r2SCAN run on tetragonal Ni5Zn2Al (space group I4/mmm), (001)-oriented surface, terminated by 2 Zn, with 2 Ni beneath finished: work function φ = 3.80 eV
HSE06 run on AgZn2AlS4 (space group I-42m), Mg on Al's site (remark: further charges may be stable) finished: (-/+) transition level above the valence band = 0.40 eV, (-/+) transition level below the conduction band = 2.69 eV
r2SCAN+rVV10 run on triclinic C10H15CaNO9P2 (space group P-1), (010)-oriented surface, H-terminated, with O, 3 H, H2O2, H, C2H and CaC4HO4 beneath finished: position of filled surface states above the valence band edge = 0.43 eV, isotropic surface stress f (tensile positive) = 0.1 N/m
r2SCAN with HSE06 band edges run on 15R-silicon carbide (space group R3m), missing silicon atom, on the 3a site, fractional coordinates 0, 0, 0.27 finished: unpaired-spin count for q = +2 = 0.00, unpaired-spin count for q = +1 = 1, unpaired-spin count for q = 0 = 0.00, unpaired-spin count for q = -1 = 3, unpaired-spin count for q = -2 = 2